Calculated properties

Cu₁₂Zn₃Ga (space group P4/mmm)
functional: r2SCAN
electron occupation of the 3d subshell per copper atom: 9.8
normalized first moment of the occupied Cu 3d projected density of states about E_F: -3.29 eV
electron occupation of the 3d subshell per zinc atom: 10
normalized first moment of the occupied Zn 3d projected density of states about E_F: -7.74 eV
electron occupation of the 4s subshell per gallium atom: 1.4
normalized first moment of the occupied Ga 4s projected density of states about E_F: -7.14 eV

C16H14INO (space group P21)
functional: r2SCAN+rVV10
electron occupation of the 2p subshell per nitrogen atom: 3.6
occupied N 2p band center relative to the valence band maximum: -3.84 eV
electron occupation of the 5p subshell per iodine atom: 4.9
occupied I 5p band center relative to the valence band maximum: -1.70 eV

La₅Zn₄In (space group P4/mmm)
functional: r2SCAN
d(log moment)/d(log volume): 2.18
bulk modulus B: 48.9 GPa

La2TiPt4Si3 (space group P-4m2)
functional: r2SCAN
reflectivity at 450 nm: 48 %
reflectivity at 550 nm: 41 %
reflectivity at 633 nm: 48 %
reflectivity at 650 nm: 48 %

SmErNCl₃ (space group C2/m)
functional: r2SCAN+rVV10
remark: 4f levels left out
E_hull: 23 meV atom⁻¹
ρ_calc: 5.37 g/cc

GdCrSO₆ (space group P3̄1c)
functional: r2SCAN+U
oxygen electric field gradient (V_zz): 14.7 ×10²¹ V/m²
(V_xx − V_yy)/V_zz at the O site: 0.43
absolute value of eQV_zz/h at the oxygen nucleus: 9.09 MHz
max. NQR freq. (O): 2.64 MHz

LiTc2Br8 (space group P1)
functional: r2SCAN+rVV10
conduction-band effective mass 7° off the bc-plane normal: 2.9 m_e
electron effective mass m_e* (6° off the b-axis): 4.3 m_e

Bi₃ScO₆ (space group R3̄)
functional: r2SCAN
electron DOS effective mass: 1.3 m_e
effective density of states at the conduction band edge at 300 K: 3.7e+19 cm^-3
E_CB2 − E_CB1: 0.43 eV
valence-band hole effective mass: 1.7 m_e
DOS effective mass m*_DOS (holes): 3.5 m_e
hole effective density of states (Nv) at 300 K: 1.6e+20 cm^-3